- O-site vacancy in 1:5 Ga:Zn amorphous oxide (cation atomic ratio), 150-atom sample no. 4: DD-PBE0 + transition-state theory with r2SCAN prefactors (remark: a learned potential made the glass; not checked against measurements) Ea(D) of the defect (q = +2, 100–400 °C) 1.50 eV, log10 of the Arrhenius prefactor of the diffusivity in cm²/s for charge +2 between 100 and 400 °C -0.7
- an isolated pair of neutral Si and S atoms, lowest electronic state found, relative to the separate atoms: scalar-relativistic r2SCAN (remark: not checked against measurements) pair interaction energy at an interatomic distance of 0.4 Å 1099.3 eV, pair interaction energy at an interatomic distance of 0.45 Å 807.3 eV, pair interaction energy at an interatomic distance of 0.5 Å 594.6 eV, pair interaction energy at an interatomic distance of 0.6 Å 340.5 eV, pair interaction energy at an interatomic distance of 0.7 Å 208.8 eV, pair interaction energy at an interatomic distance of 0.8 Å 135.1 eV
- the gas-phase reaction As(OMe)3 + H2O → As(OH)(OMe)2 + MeOH: CCSD(T)//PBE0-D3(BJ) (remark: not checked against measurements) ΔH_rxn at 298 K 3.0 kJ mol⁻¹
- amorphous InGaZnO_x (In/Ga/Zn molar ratio 5/1/3), In atom (bonded to 5 O and 1 H; to 5 O without the defect; 1.93 Å from the defect) at an O vacancy holding one H (charge +1; as H on metal; the missing O was bonded to 3 In and 1 Zn; nearest metals Zn at 1.6 Å, In at 2.1 Å, In at 2.6 Å, Zn at 3.0 Å and In at 3.0 Å): r2SCAN (remark: such values missed their lab check, which had only other elements; a learned potential made the glass) ¹¹⁵In quadrupolar coupling constant C_Q 125 MHz, EFG asymmetry parameter η 0.37
- the CsCl-type NiAl(110) / 15.5 O atoms per nm² / CsCl-type NiAl(110) junction, listed from the bottom up, close-packed rows parallel: r2SCAN + Landauer transport (remark: this method missed its lab check on sharp joins of pure metals; an idealized interface; a lower structure may exist) ASR (area-specific resistance) 9.15 fΩ m², average electron reflection coefficient 90.4 %, Landauer conductance per unit area 0.09878 ×10¹⁵ S/m²
- gaseous Zr(NMe2)2, name: bis(dimethylamido)zirconium: PBE0-D3(BJ)//ωB97X-D3(BJ) (remark: not checked against measurements; a ground state's spin is unsure) first adiabatic ionization energy 5.41 eV, electron affinity (vertical) 0.23 eV, EA_ad 0.32 eV
- amorphous Ga-Zn oxide (Ga:Zn = 1:2), Zn atom (neighbours O at 1.85, 1.94, 1.96 and 2.06 Å; nearest metal Zn at 2.75 Å; 4.87 Å from the defect) at an O vacancy holding one H (charge 0; as H on metal; the missing O was bonded to 2 Ga and 1 Zn; nearest metals Zn at 1.6 Å, Ga at 1.8 Å, Zn at 3.0 Å, Ga at 3.0 Å and Zn at 3.4 Å): r2SCAN (remark: a learned potential made the glass; this form is never the stable one in HSE06) local s spin magnetization inside the PAW sphere -0.001 electrons, p-orbital spin population in the atom's PAW sphere -0.001 electrons, d-projected spin population within the atomic PAW sphere 0.003 electrons
- cubic perovskite TiSrO3, yttrium-for-titanium substitution: HSE06 (remark: the host's gap is unsure; not checked against measurements) trap level Et − Ev (0/−1) 0.29 eV, trap depth Ec − Et (0/−1) 3.04 eV
- gaseous AlH(NH3), name: amminehydridoaluminium: B2GP-PLYP-D3(BJ)//ωB97X-D3(BJ) (remark: not checked against measurements) ionization energy without geometry relaxation 6.73 eV, first adiabatic ionization energy 6.42 eV
- gaseous FeF, name: iron monofluoride: ωB97M-V//ωB97X-D3(BJ) (remark: not checked against measurements) first VDE of the corresponding monoanion 1.57 eV
- amorphous InGaZnO_x (In/Ga/Zn molar ratio 2/2/1), In atom (bonded to 5 O; 2.68 Å from the defect) at interstitial H (charge -1; as a hydroxyl; nearest metals Ga at 2.5 Å, In at 2.7 Å, Ga at 3.2 Å, In at 3.2 Å and Ga at 3.5 Å): r2SCAN (remark: such values missed their lab check, which had only other elements; a learned potential made the glass; it may ionize in a larger cell; metals trap two of the electrons, and in HSE06 such forms are almost never as stable as charge +1; includes a lasting rearrangement of the glass) ¹¹⁵In quadrupolar coupling constant C_Q 360 MHz, EFG asymmetry parameter η 0.58
- aqueous conversion of [SiO(C3H4O3)(OH)2]²⁻ (tetrahedral, singlet, ligand bound by 1 alcohol O) to [Si(C3H4O3)(OH)4]²⁻ (trigonal bipyramidal, singlet, ligand bound by 1 alcohol O), balanced by liquid water; ligand, in any protonation state: L-lactate: PBE0-D3(BJ)/SMD//B3LYP-D4 with no outer waters (remark: not checked against measurements) ΔG° at 25 °C 17.1 kJ mol⁻¹
- an isolated pair of neutral Zn and La atoms, lowest electronic state found, head-on collision, by centre-of-mass energy: scalar-relativistic Hartree-Fock (remark: not checked against measurements) r_min at 1000 eV 0.652 Å, r_min at 3000 eV 0.4637 Å
- amorphous InGaZnO4 (cooled at 3 K/ps), Ga atom (bonded to 5 O; 3.12 Å from the defect) at an O vacancy (charge +2; the missing O was bonded to 3 In; nearest metals In at 2.3 Å, In at 2.6 Å, In at 2.7 Å, Ga at 2.8 Å and Ga at 3.1 Å): LAK on r2SCAN geometries (remark: such values missed their lab check; a learned potential made the glass) gallium-71 quadrupolar coupling C_Q -7.5 MHz
- monoclinic As2Te3, antimony-for-arsenic substitution, on the 4i site with 3 Te neighbours at a mean 2.67 Å: DD-RSH-CAM nearest-neighbour Sb–Te distance, charge state 0 2.80 Å, Sb displacement from the ideal lattice site, charge state 0 0.22 Å
- 4H-SiC(000-1) covered by adsorbed hydrogen, reaction Al(CH3)3(g) + H* → Al(CH3)2* + CH4(g) (exchange with a surface group; the two bonds swap partners) at a surface C atom, 0.98 nm² cell: HSE06-D3(BJ)//r2SCAN+rVV10 (remark: not checked against measurements) Ea (from the adsorbed state) 1.36 eV, transition state energy ETS referenced to the non-interacting reactants 0.77 eV, ΔE‡_rev (adsorbed products → TS) 1.81 eV, overall energy barrier including desorption (largest rise from any state to a subsequent one) 1.36 eV
- gaseous FeI2(CO)2, name: dicarbonyldiiodoiron: r2SCAN-D4//ωB97X-D3(BJ) (remark: a ground state's spin is unsure) ΔE(quintet → triplet) excluding zero-point energy -0.05 eV
- tetragonal AgHf2 (I4/mmm, tetragonal), r2SCAN structure: LAK G/A (ballistic) across (001) 0.279 ×10¹⁵ S/m², G/A (ballistic) across (100) 0.368 ×10¹⁵ S/m², G/A (ballistic) across (110) 0.385 ×10¹⁵ S/m², G/A (ballistic) across (101) 0.361 ×10¹⁵ S/m², G/A (ballistic) across (111) 0.382 ×10¹⁵ S/m²
- the gas-phase ion-pair formation e⁻ + RuMe(CO) → RuMe⁻ + CO⁺ + e⁻: PBE0-D3(BJ)//ωB97X-D3(BJ) (remark: not checked against measurements) thermochemical onset at 0 K 15.50 eV
- diamond cubic Si (Fd-3m), In on Si's site next to a vacancy of Si, net spin 2 μB at charge -1 and 1 μB at charge -2: HSE06 (remark: it has rearranged away from the named sites; the spin is unsure; such barriers missed their lab check, and real ones can be far lower) classical barrier for electron capture at charge state -1 (configuration-coordinate diagram) 0.00 eV, Marcus electron-capture barrier, q = -1 0.00 eV
- reaction MoF6(g) + 7/2 SiH4(g) → MoSi2(s) + 3/2 SiF4(g) + 7 H2(g): CCSD(T) with measured sublimation enthalpies and rev-vdW-DF2's formation energy of the solid ΔH_rxn(298 K) -11.29 eV
- NH3 adsorbed on Ir(111): detailed balance with unit sticking on rev-vdW-DF2 (remark: this method missed its lab check on binding energies) log₁₀ of the desorption rate coefficient in s⁻¹ at 200 °C 2.8, log₁₀ of the desorption rate coefficient in s⁻¹ at 300 °C 4.9, log₁₀ of the desorption rate coefficient in s⁻¹ at 400 °C 6.4
- gas-phase silylation reaction Ga(CH3)3 + Si2H6 → Ga(SiH3)(CH3)2 + SiH3CH3: PBE0-D3(BJ)//ωB97X-D3(BJ) (remark: not checked against measurements) activation enthalpy at 298 K relative to the separated reactants on the singlet surface 119.9 kJ mol⁻¹
- Si(001)-(2×1) with spectator H adatoms and a single Ga atom buried directly below the reaction site, reaction SiH2Cl2(g) → SiH2Cl* + Cl* (dissociative adsorption) at the two atoms of one dimer (bare Si and bare Si), 2.36 nm² cell: transition-state theory on HSE06-D3(BJ)//r2SCAN+rVV10 (remark: r2SCAN+rVV10 missed its lab check on barriers) lg(k/s⁻¹), adsorbed state → TS, at 800 °C 9.7, lg(k/s⁻¹), adsorbed state → TS, at 1000 °C 10.1